Calculations on Ag2RhF5 in No. 63 with r²SCAN yield an electrons per atom (filled shells, Ag 4d) of 9.9, a band centre from the valence band top (filled shells, Ag 4d) of -1.41 eV, an electrons per atom (filled shells, Rh 4d) of 7.0, a band centre from the valence band top (filled shells, Rh 4d) of -2.01 eV, an electrons per atom (filled shells, F 2p) of 5.6 and a band centre from the valence band top (filled shells, F 2p) of -4.66 eV. Calculations on Sn2SiF8 in C2/m with r2SCAN+rVV10 yield an electrons per atom (filled shells, F 2p) of 5.6 and a band centre from the valence band top (filled shells, F 2p) of -4.09 eV. Calculations on La3As2O7Cl in No. 136 with r²SCAN yield an electrons per atom (filled shells, As 4p) of 1.8, a band centre from the valence band top (filled shells, As 4p) of -3.83 eV, an electrons per atom (filled shells, O 2p) of 4.8, a band centre from the valence band top (filled shells, O 2p) of -2.92 eV, an electrons per atom (filled shells, Cl 3p) of 5.5 and a band centre from the valence band top (filled shells, Cl 3p) of -2.99 eV. With r2SCAN+rVV10, we obtain for La6PtBi2 in No. 189 an electrons per atom (filled shells, Bi 6s) of 1.6, a band centre from the Fermi level (filled shells, Bi 6s) of -10.84 eV, an electrons per atom (filled shells, Bi 6p) of 3.5 and a band centre from the Fermi level (filled shells, Bi 6p) of -2.49 eV. Calculations on Mn3Al4 in No. 12 with r²SCAN yield an electrons per atom (filled shells, Mn 3d) of 5.7, a band centre from the Fermi level (filled shells, Mn 3d) of -2.58 eV, an electrons per atom (filled shells, Al 3p) of 2.4 and a band centre from the Fermi level (filled shells, Al 3p) of -3.88 eV. With r²SCAN, we obtain for Ta12Cr in No. 166 an electrons per atom (filled shells, Ta 5d) of 4.0, a band centre from the Fermi level (filled shells, Ta 5d) of -1.84 eV, an electrons per atom (filled shells, Cr 3d) of 5.2 and a band centre from the Fermi level (filled shells, Cr 3d) of -1.50 eV. Calculations on Ba2Pd6AlGe in No. 12 with r²SCAN yield an electrons per atom (filled shells, Ba 5p) of 6.0, a band centre from the Fermi level (filled shells, Ba 5p) of -13.51 eV, an electrons per atom (filled shells, Pd 4d) of 9.5, a band centre from the Fermi level (filled shells, Pd 4d) of -2.86 eV, an electrons per atom (filled shells, Al 3p) of 2.2 and a band centre from the Fermi level (filled shells, Al 3p) of -2.67 eV. With r2SCAN+rVV10, we obtain for Rb2NpSnSe4 in No. 10 an electrons per atom (filled shells, Rb 4p) of 6.0, a band centre from the valence band top (filled shells, Rb 4p) of -11.40 eV, an electrons per atom (filled shells, Np 6d) of 2.2, an electrons per atom (filled shells, Np 5f) of 4.0, a band centre from the valence band top (filled shells, Np 5f) of -1.31 eV and an electrons per atom (filled shells, Sn 5s) of 1.9. Calculations on Sc6PdPt5 in Cmmm with r²SCAN yield an electrons per atom (filled shells, Sc 3d) of 1.8, a band centre from the Fermi level (filled shells, Sc 3d) of -3.00 eV, an electrons per atom (filled shells, Pd 4d) of 9.3, a band centre from the Fermi level (filled shells, Pd 4d) of -3.60 eV, an electrons per atom (filled shells, Pt 5d) of 9.0 and a band centre from the Fermi level (filled shells, Pt 5d) of -3.86 eV. With r²SCAN, we obtain for IrPdCuGa in F-43m an electrons per atom (filled shells, Ga 4s) of 1.2, a band centre from the Fermi level (filled shells, Ga 4s) of -7.39 eV, an electrons per atom (filled shells, Ga 4p) of 2.3 and a band centre from the Fermi level (filled shells, Ga 4p) of -4.25 eV. With r²SCAN, we obtain for LaFe2Co2B in No. 35 an electrons per atom (filled shells, La 5d) of 2.5, a band centre from the Fermi level (filled shells, La 5d) of -2.70 eV, an electrons per atom (filled shells, La 4f) of 0.2, a band centre from the Fermi level (filled shells, La 4f) of -1.84 eV, an electrons per atom (filled shells, Fe 3d) of 6.7 and a band centre from the Fermi level (filled shells, Fe 3d) of -2.72 eV. With r²SCAN, we obtain for Tl8Bi in I4/mmm an electrons per atom (filled shells, Bi 6p) of 3.0 and a band centre from the Fermi level (filled shells, Bi 6p) of -2.14 eV. Calculations on Zn4MnS5 in No. 8 with r²SCAN yield an electrons per atom (filled shells, Zn 3d) of 10, a band centre from the valence band top (filled shells, Zn 3d) of -6.32 eV, an electrons per atom (filled shells, Mn 3d) of 5.3, a band centre from the valence band top (filled shells, Mn 3d) of -2.24 eV, an electrons per atom (filled shells, S 3p) of 5.2 and a band centre from the valence band top (filled shells, S 3p) of -2.79 eV. Calculations on SrCaCu2Zn2 in No. 164 with r²SCAN yield an electrons per atom (filled shells, Cu 3d) of 9.9, a band centre from the Fermi level (filled shells, Cu 3d) of -3.01 eV, an electrons per atom (filled shells, Zn 3d) of 10 and a band centre from the Fermi level (filled shells, Zn 3d) of -7.45 eV. With r²SCAN, we obtain for Sr6Au3P in No. 14 an electrons per atom (filled shells, Au 5d) of 9.9, a band centre from the Fermi level (filled shells, Au 5d) of -4.52 eV, an electrons per atom (filled shells, P 3p) of 5.0 and a band centre from the Fermi level (filled shells, P 3p) of -2.09 eV. Calculations on Cs2ReO2S2 in No. 15 with r2SCAN+rVV10 yield an electrons per atom (filled shells, Cs 5p) of 6.0, a band centre from the valence band top (filled shells, Cs 5p) of -8.98 eV, an electrons per atom (filled shells, Re 5d) of 4.5, a band centre from the valence band top (filled shells, Re 5d) of -5.61 eV, an electrons per atom (filled shells, O 2p) of 4.8 and a band centre from the valence band top (filled shells, O 2p) of -5.27 eV. With r²SCAN, we obtain for ThBrF3 in Pnma an electrons per atom (filled shells, Th 6d) of 1.2, a band centre from the valence band top (filled shells, Th 6d) of -4.64 eV, an electrons per atom (filled shells, Th 5f) of 0.5, a band centre from the valence band top (filled shells, Th 5f) of -3.84 eV, an electrons per atom (filled shells, Br 4p) of 5.3 and a band centre from the valence band top (filled shells, Br 4p) of -1.03 eV. With r²SCAN, we obtain for Y2CoIr4Si3 in No. 115 an electrons per atom (filled shells, Y 4d) of 2.1, a band centre from the Fermi level (filled shells, Y 4d) of -3.01 eV, an electrons per atom (filled shells, Co 3d) of 7.6, a band centre from the Fermi level (filled shells, Co 3d) of -3.22 eV, an electrons per atom (filled shells, Ir 5d) of 8.1 and a band centre from the Fermi level (filled shells, Ir 5d) of -3.52 eV. Calculations on Ca3YAs3 in No. 198 with r²SCAN yield an electrons per atom (filled shells, Y 4d) of 1.9, an electrons per atom (filled shells, As 4s) of 1.7, a band centre from the valence band top (filled shells, As 4s) of -9.92 eV, an electrons per atom (filled shells, As 4p) of 4.6 and a band centre from the valence band top (filled shells, As 4p) of -1.84 eV. With r²SCAN, we obtain for Ti4In2CN in P-3m1 an electrons per atom (filled shells, Ti 3d) of 2.8, a band centre from the Fermi level (filled shells, Ti 3d) of -2.44 eV, an electrons per atom (filled shells, In 5s) of 1.2, a band centre from the Fermi level (filled shells, In 5s) of -5.77 eV, an electrons per atom (filled shells, In 5p) of 2.3 and a band centre from the Fermi level (filled shells, In 5p) of -3.09 eV. With r²SCAN, we obtain for Sc3Al5 in No. 63 an electrons per atom (filled shells, Sc 3d) of 2.0, a band centre from the Fermi level (filled shells, Sc 3d) of -1.54 eV, an electrons per atom (filled shells, Al 3p) of 2.3 and a band centre from the Fermi level (filled shells, Al 3p) of -2.87 eV. Calculations on Sc3Cu4Ga2 in C2/m with r²SCAN yield an electrons per atom (filled shells, Sc 3d) of 1.9, a band centre from the Fermi level (filled shells, Sc 3d) of -1.99 eV, an electrons per atom (filled shells, Cu 3d) of 9.7, a band centre from the Fermi level (filled shells, Cu 3d) of -3.29 eV, an electrons per atom (filled shells, Ga 4s) of 1.3 and a band centre from the Fermi level (filled shells, Ga 4s) of -6.64 eV. Calculations on Li7N2At in No. 160 with r²SCAN yield an electrons per atom (filled shells, N 2p) of 5.0, a band centre from the valence band top (filled shells, N 2p) of -0.63 eV, an electrons per atom (filled shells, At 6p) of 5.5 and a band centre from the valence band top (filled shells, At 6p) of -3.34 eV. With r2SCAN+rVV10, we obtain for YbIn2Se4 in Cccm an electrons per atom (filled shells, Yb 5d) of 1.4, an electrons per atom (filled shells, Yb 4f) of 13.9, a band centre from the valence band top (filled shells, Yb 4f) of -0.05 eV, an electrons per atom (filled shells, In 5s) of 1.0, a band centre from the valence band top (filled shells, In 5s) of -7.11 eV and an electrons per atom (filled shells, In 5p) of 1.5.